DFT results

Ce2NiPtSn2 [#26] / r2SCAN / density: 9.44 g/cm³ / energy above competing phases: 30 meV/atom / cohesive energy: 5.00 eV/atom / states at Fermi level: 0.93 per eV per atom
Al2BiSb [#115] / r2SCAN+rVV10 / density: 5.24 g/cm³ / energy above competing phases: 17 meV/atom / cohesive energy: 3.31 eV/atom